First-principles data

phosphorus substituted for silicon at the Σ11 (113)[1$\bar{1}$0] symmetrical tilt grain boundary in fluorite-structured NiSi$_2$, substituting for Si 1.3 Å from the boundary plane, one solute atom per 0.72 nm² by DFT-r2SCAN (remark: not checked against measurements) => segregation energy from substitutional solution in the NiSi$_2$ bulk (negative when the solute is bound) -0.19 eV